First-principles data

| compound | space group | system | method | result | measured |
|---|---|---|---|---|---|
| NaBiSe2 | R-3m | - | r2SCAN+rVV10 | theoretical density 6.13 g cm⁻³; formation energy with respect to competing phases -77 meV atom⁻¹; E_coh 3.13 eV per atom | NaBiSe2 (NaCl type, disordered cations, Fm-3m): density 6.4 g/cm³ (powder, pycnometer) |
| ordered Mg0.25Hg0.25Zn0.5O | I-42m | - | DFT (r2SCAN) | theoretical density 6.67 g cm⁻³; formation energy with respect to competing phases 96 meV atom⁻¹; E_coh 3.61 eV per atom | - |
| Sc5P3 | P63/mcm | - | r2SCAN+rVV10 | theoretical density 3.70 g cm⁻³; formation energy with respect to competing phases 10 meV atom⁻¹; E_coh 5.31 eV per atom; DOS at the Fermi level 0.65 per eV per atom | - |
| Ca3AgO4 | Pm-3m | - | DFT (r2SCAN) | theoretical density 4.55 g cm⁻³; formation energy with respect to competing phases 7 meV atom⁻¹; E_coh 5.03 eV per atom; DOS at the Fermi level 0.16 per eV per atom | - |
| Sc2SeS2 | Fddd | - | r2SCAN+rVV10 | theoretical density 3.51 g cm⁻³; formation energy with respect to competing phases 1 meV atom⁻¹; E_coh 5.58 eV per atom | - |
| La2Pt4ZnSi3 | P-4m2 | - | DFT (r2SCAN) | theoretical density 10.84 g cm⁻³; formation energy with respect to competing phases -10 meV atom⁻¹; E_coh 5.73 eV per atom; DOS at the Fermi level 0.49 per eV per atom | - |
| Sb3AsTe6 | Cm | - | r2SCAN+D4 | theoretical density 6.26 g cm⁻³; formation energy with respect to competing phases 12 meV atom⁻¹ | - |
| ε-Ti2N | P42/mnm | no spin | DFT (r2SCAN) | theoretical density 4.95 g cm⁻³; E_coh 6.18 eV per atom; DOS at the Fermi level 0.454 per eV per atom | Ti2N (P42/mnm): density 4.913 g/cm³ (X-ray density) |
| Tb4C2N | C2/m | - | DFT (r2SCAN) | theoretical density 8.49 g cm⁻³; formation energy with respect to competing phases 44 meV atom⁻¹; DOS at the Fermi level 0.09 per eV per atom | - |
| BaTiO3 | Amm2 | - | DFT (r2SCAN) | theoretical density 5.95 g cm⁻³; formation energy with respect to competing phases -40 meV atom⁻¹; E_coh 6.46 eV per atom | BaTiO3 (tetragonal, P4mm): density 6000 kg/m³ |
| Co2(CO3)(OH)2 | P21/c | - | r2SCAN+U | theoretical density 3.96 g cm⁻³; formation energy with respect to competing phases -11 meV atom⁻¹ | - |
| NdNi2Sb2 | P4/nmm | - | DFT (r2SCAN) | theoretical density 8.49 g cm⁻³; formation energy with respect to competing phases -1 meV atom⁻¹; DOS at the Fermi level 0.41 per eV per atom | - |